| Crystal | Space group | Case | Theory | Remark | Result |
|---|---|---|---|---|---|
| 4H-silicon carbide | - | defect pair of interstitial H and Mg substituting for Si (H_i–Mg_Si), in its lowest form at each charge | DD-r²SCAN | not checked against measurements | (0/1-) defect level above the top of the valence band 0.87 eV; dε(0/-1)/dP, referenced to the VBM 1 meV/GPa; d(EC − ET)/dp, 0/-1 level 1 meV/GPa |
| Nb | Im-3m | free-standing 1.17 nm thick (110) film, 5 atomic layers, with 6.4 O atoms/nm² adsorbed in an ordered layer on the top face, 300 K, current along [001] | RPBE on rescaled r²SCAN geometries | not checked against measurements | ballistic conductance per unit width at E − EF = -0.2 eV 21.1 G₀/nm; ballistic conductance per unit width at E − EF = -0.1 eV 20.0 G₀/nm; ballistic conductance per unit width at E − EF = +0.1 eV 19.5 G₀/nm; ballistic conductance per unit width at E − EF = +0.2 eV 19.2 G₀/nm |
| Mg substituting for Ti at the (131) twin boundary in C54 TiSi2 | - | 2.74 solute atoms per nm², with a the shortest axis and c the longest | r²SCAN | - | closest Mg-Si approach 2.54 Å; closest Mg-Ti approach 3.06 Å; net atomic charge of the Mg solute from Bader analysis 1.62 e; increase in normal expansion over the pure, solute-free grain boundary 0.09 Å |
| MgZnO2:Zr (space group Pmc2₁) with Zr substituting 6.25% of Mg, [Zr_Mg] = 1.3×10²¹ cm⁻³ | - | ordered alloy, periodic array of neutral dopants, at the undoped r2SCAN lattice, no spin-orbit coupling | r²SCAN | not checked against measurements | penetration of the Fermi level into the conduction band 1.523 eV |
| solid Os(cod)(C7H5F3) (C7H5F3 has SMILES FC(F)(F)c1ccccc1) | - | molecular crystal, space group P212121, 4 formula units per primitive cell, hypothetical packing copied from the Ru analogue | r²SCAN+rVV10//rev-vdW-DF2 | the same calculation in rev-vdW-DF2 missed its lab check on differences between like compounds | electronic sublimation energy (no vibrational corrections) 120.7 kJ mol⁻¹; sublimation enthalpy at 298 K from the static energy with a −2RT correction 115.7 kJ mol⁻¹ |
| amorphous SiO2 terminated with free OH groups at 1.4 per nm² | - | etch step (*O)3SiF + HF(g) + NH3(g) → (*O)2SiF2 + *OH + NH3(g) (HF breaking the Si-O back bond, with NH3 as the proton's relay), at the Si that starts bonded to F at 1.58, O at 1.62, O at 1.64 and O at 1.66 Å, whose 1.66 Å bond breaks, 1.45 nm² cell | r²SCAN+rVV10 | one patch of a glass that a learned potential made; one site of one small amorphous model; other bonds change too; the surface is metastable, as it has a lower form | ZPE correction to the reaction energy (separated reactants → separated products) 0.11 eV |
| homogeneous gas-phase protolytic reaction between Ga(CH3)2(OH) and H2O producing Ga(CH3)(OH)2 and CH4 | - | - | PBE0-D3(BJ)//ωB97X-D3(BJ) | - | reaction enthalpy ΔHr (298 K) -71.8 kJ mol⁻¹ |
| gaseous InCl2(NMe3) | - | name: dichloro(trimethylamine)indium | binary-encounter-Bethe (BEB) theory on Hartree-Fock orbitals with an ωB97M-V threshold | this method missed its lab check | maximum of the total ionization cross section σ_ion(E) for electron collisions 20.0 Å² |
| the aqueous cleavage of the Al-O bond of Al(OH)2(H2O)-OSi(OH)3 (a cluster model of a silicate of Al) by OH⁻ | - | 3 further explicit waters, etchant at 1 mol/L, hydrolysis | DLPNO-CCSD(T)/CBS//B3LYP-D4 plus ωB97M-V/SMD solvation | this method missed its lab check; the metal has fewer neighbors than in many solids, so may react far more easily than its film; the metal may hold too few waters; ωB97M-V's barriers on metals are below measured ones; forms with a further bridge, which can be much lower, were left out | Gibbs free energy barrier at 25 °C (largest rise from the reactants or any preceding minimum) 54.0 kJ mol⁻¹; log₁₀(k_TST/s⁻¹) per bond (25 °C, [etchant] = 1 M) 3.3 |
| WSi2 | I4/mmm | dissolved Cd, rich limits set by the pure elements or spontaneous vacancies, ignoring other compounds | PBEsol on r²SCAN geometries | the same calculation in r2SCAN missed its lab check; may not be converged with the cell's size; this route is in doubt | equilibrium activation energy Q for diffusion via Si vacancies in the W-rich limit, measured from its lowest-energy site 2.47 eV; Q (V_Si mechanism, equilibrium, Si-rich, from the most stable site) 3.14 eV |
| C-type scandium oxide | - | interstitial Pt (Pt_i) | r²SCAN | - | Bader charge of the Pt atom in charge state +4 1.34 e; Bader charge of the Pt atom in charge state +3 1.01 e; Bader charge of the Pt atom in charge state +2 0.78 e; Bader charge of the Pt atom in charge state 0 -0.05 e |
| rhenium | P63/mmc, hexagonal | freestanding 0.56-nm-diameter nanowire oriented along the [10-10] direction, 8 atoms per repeat, 300 K, current along the wire | PBEsol + non-self-consistent spin-orbit coupling on rescaled r²SCAN geometries | not checked against measurements | Sharvin conductance at a Fermi-level offset of -0.2 eV 3.18 G₀; Sharvin conductance at a Fermi-level offset of -0.1 eV 2.81 G₀; Sharvin conductance at a Fermi-level offset of +0.1 eV 3.40 G₀; Sharvin conductance at a Fermi-level offset of +0.2 eV 3.22 G₀ |
| amorphous InZnO_x (In/Zn = 5/1) | - | O atom (bonded to 3 In and 1 Zn; 3.64 Å from the defect) at an O vacancy holding one H (charge +1; as H on metal; the missing O was bonded to 3 In; nearest metals In at 2.0 Å, In at 2.3 Å, In at 2.3 Å, Zn at 3.0 Å and In at 3.4 Å) | LAK on r²SCAN geometries | such values missed their lab check; a learned potential made the glass | ¹⁷O QCC (C_Q) 2.34 MHz |
| hydroxylated monoclinic HfO2(-111), with 2.3 terminal OH and 2.3 bridging OH per nm² | - | those unreacted O-H bonds that were held in place (3 per cell) around the step O-H* + ZrCl4 → O-ZrCl3* + HCl, 1.3 nm² cell | finite-field PBEsol | not checked against measurements; the product may have lower forms; each bond is taken as a local mode | total IR intensity of their stretching modes after the reaction step (electric field normal to the surface) 52 km/mol |
| adsorbed Al monomer on compressively strained Cu(110) (1.5%, biaxial) | - | - | RPBE | the same calculation in r2SCAN+rVV10 missed its lab check on metal adatoms | E_ads (vs. isolated atom, negative = bound) -3.344 eV |
| carbon | Fd-3m, cubic | defect pair of a Mg substitutional and an As substitutional (MgC–AsC), charge +1 | r²SCAN | such values missed their lab check; one k-point can split like atoms by about 0.3 eV | C 1s core-electron binding energy shift ΔCEBE referenced to defect-free bulk (initial-state model, mean of 3 atoms at a distance of 1.8 Å from the defect centre) -0.24 eV; C 1s binding-energy shift from the defect-free crystal in the initial-state approximation (average of 3 atoms 2.6 Å from the defect center, 3rd highest shift of 3 distinct groups at that distance) 0.21 eV; initial-state C 1s core-level binding-energy shift relative to the perfect crystal, averaged over 2 atoms 2.6 Å from the defect center (2nd highest value among 3 site types at that distance) 0.61 eV; initial-state ΔEB(C 1s) w.r.t. perfect crystal (mean of 3 atoms at r = 2.6 Å from defect center, highest-valued of 3 site types at this r) 1.70 eV; C 1s core-electron binding energy shift ΔCEBE referenced to defect-free bulk (initial-state model, mean of 3 atoms at a distance of 3.0 Å from the defect centre) 1.52 eV; C 1s core-electron binding energy shift ΔCEBE referenced to defect-free bulk (initial-state model, mean of 2 atoms at a distance of 4.4 Å from the defect centre) 0.87 eV |
| Si(001) 2×1 surface without co-adsorbates | - | reaction CH2* → CH* + H* (decomposition of an adsorbed fragment; the group's H moves to a surface Si atom that is two bonds from its site) bridging the two atoms of one dimer (Si and Si), 2.36 nm² cell | r²SCAN+rVV10 | this method missed its lab check on barriers | ΔE‡_rev 1.46 eV |
| outward diffusion of C at the ferromagnetic Co(0001) surface | - | 2.1 C atoms/nm², from its most stable site 2.15 to 4.3 Å deep to that up to 2.15 Å deep | BEEF-vdW on rescaled rev-vdW-DF2 geometries | the same calculation in rev-vdW-DF2 missed its lab check; a lower route may have been missed | overall energy barrier without zero-point correction 1.77 eV |
| baddeleyite (zirconia) | - | F substituting for O (FO), threefold O site, charge +1, no free-carrier scattering, 1e20 defects/cm³ | HSE06 (partly with r²SCAN force constants) + T-matrix and Boltzmann transport | the same calculation in r2SCAN missed its lab check on dopants that give free carriers; the defect's scattering is probably a little low; the host's anharmonic force constants fit less well than usual | ⟨τph-def⁻¹⟩ at 1.5 THz 0.19 ns⁻¹; ⟨τph-def⁻¹⟩ at 2 THz 0.60 ns⁻¹; ⟨τph-def⁻¹⟩ at 3 THz 4.6 ns⁻¹; ⟨τph-def⁻¹⟩ at 4 THz 24 ns⁻¹ |
| zinc-blende gallium arsenide | - | defect pair of N substituting for As and a Ga-on-As antisite defect (NAs–GaAs), charge +1, spin 1/2, about C1 symmetry, nucleus: As with 4 Ga at 2.44 to 2.54 Å, 3.83 Å from the atom with the most spin | DD-PBE0 on HSE06 geometries | the isotropic part lacks core polarization | ⁷⁵As isotropic hyperfine coupling constant a_iso 39.9 MHz; ⁷⁵As anisotropic hyperfine constant b (A∥ = a + 2b) 20.3 MHz |
| wurtzite gallium nitride | - | defect pair of Sc substituting for Ga and As substituting for N (ScGa–AsN), charge +2, spin 1, about Cs symmetry, nucleus: Sc with 4 N at 2.04 to 2.26 Å, 1 As at 2.52 Å and 3 Ga at 2.73 Å, part of the defect, 2.52 Å from the atom with the most spin | HSE | - | local spin population from Voronoi analysis -0.006 electrons; s-orbital spin population in the atom's PAW sphere -0.002 electrons; net p-electron spin within the atom's projector augmented-wave sphere -0.002 electrons; integrated d spin density inside the atomic PAW sphere -0.004 electrons |
| a-ZrF4 | - | reaction Zr(py)* + pyridine(g) → Zr(py)2* (py = pyridine) at a top Zr atom (originally bonded to 6 F), 1.39 nm² cell | RPBE//r²SCAN+rVV10 | not checked against measurements; one site of one small amorphous model | ΔE of ligand uptake -0.41 eV |
| α-quartz germanium dioxide | P3121, trigonal | defect pair of F substituting for O and Al substituting for Ge (FO–AlGe), charge +1, spin 1/2, about C1 symmetry, nucleus: Ge with 4 O at 1.73 to 1.74 Å, 3.54 Å from the atom with the most spin | PBEsol on HSE06 geometries | HSE06, which gave the structure, may spread the hole too far | e²qQ/h of ⁷³Ge -6.30 MHz; local spin population from Voronoi analysis -0.002 electrons |
| CH4 adsorbed on Si-terminated MnP-type RhSi(011) (axes b < a < c) precovered with 8.8 CH3 per nm² | - | 1.58 nm² cell | r²SCAN+rVV10//rev-vdW-DF2 | the same calculation in rev-vdW-DF2 missed its lab check on clean surfaces; the layer rearranges into a lower form than its reference; the search may have missed a lower arrangement of the layer | adsorbate binding energy (negative = attractive) -0.14 eV; coverage-induced change in adsorption energy from the clean surface (positive if weaker) 0.04 eV |